Compound  Symmetry  Case  Functional  Remark  Energy relative to the P-3m1 order with 0% unlike pairs [meV/atom]
Ga2TeS  P-3m1  P-3m1 order with 17% unlike pairs  r²SCAN  doubtful: it includes the strain energy of another functional's geometry  -0.367
ScTiPbN  P-6m2  -  optB86b-vdW  doubtful: it includes the strain energy of another functional's geometry  14.54